DFT results

formula  symmetry  theory  bulk modulus [GPa]
Co2Al  Cmmm  r2SCAN  186
barium aluminum tantalate  R-3m, no. 166  r2SCAN  142
Mg2Zn3Ga3  Pmmm  r2SCAN  66
Zr2PdSb3  P-4m2  r2SCAN  106